DFT results

At the r²SCAN level, an O vacancy with added H and Cl near the interface of SiO2 on Si0.75Ge0.25(001) strained to Si (0.3 Å into the Si0.75Ge0.25 from interface 1) (remark: one site in one model; not checked against measurements) shows a passivation reaction energy (negative if exothermic) exchanging atoms with H2 molecules and Cl2 molecules (Fermi level at mid-gap of Si0.75Ge0.25) of -1.99 eV and a passivation reaction energy (negative if exothermic) from HCl (Fermi level at mid-gap of Si0.75Ge0.25) of -1.02 eV.